Crystal & Space group & Case & Method & Remark & Result \\
\hline
Rb3TeF & Pm-3m, cubic & - & DFT-r2SCAN & - & density 3.965 g/cc; average distance from each atom to its closest neighbor 2.992 angstrom; unit-cell parameter a 5.526 angstrom; mean distance between the rubidium site and the 2 closest atoms 2.763 angstrom \\
CsRhF6 & R-3 & - & DFT-HSE06 & - & E_f -1.95 eV per atom \\
MnSnS4 & P2/m & - & r2SCAN+rVV10 & - & distance from tin to the closest atom in its first coordination shell 2.538 angstrom; d_max from Sn to its first coordination shell 2.548 angstrom \\
In2CN2O2 & P6_3/mmc, hexagonal & - & revTPSS & - & average electron effective mass 0.40 m0 \\
Ge5SSeTe3 & Cm & +2% biaxial strain in the (001) plane, other dimensions held & DFT-PBEsol & without LO-TO splitting & top zone-centre optical mode 234 cm-1 \\
Ru5Pt & P-62m, hexagonal & - & DFT-PBEsol & without LO-TO splitting & top zone-centre optical mode 260 cm-1 \\
Nb4SiC2Sb & P-6m2, hexagonal & - & DFT-HSE06 & - & computed band gap Eg 0.00 eV \\
BaAu2In & R-3m, rhombohedral & - & DFT-PBEsol & doubtful & c-axis Drude plasma frequency 3.228 eV; c-axis resistivity scaling figure of merit (ρ0λ) 26.52 10⁻¹⁶ Ω m² \\
MgPtPd2 & P4/mmm, tetragonal & - & DFT-r2SCAN & without LO-TO splitting & top zone-centre optical mode 259 cm-1 \\
AlS & Pnnm, orthorhombic & - & DFT-PBEsol & - & lowest optical phonon frequency at Γ (imaginary shown as negative) 71.41 cm-1; mean electronic dielectric constant ε∞ 6.083; mean long-wavelength refractive index 2.466 \\
ZnSnAs2 & R3m, rhombohedral & - & DFT-r2SCAN & without LO-TO splitting & top zone-centre optical mode 243 cm-1 \\
ordered MoAs0.5P0.5 & Imm2, orthorhombic & - & BEEF-vdW & - & mean atomic volume 15.5 Å3/atom \\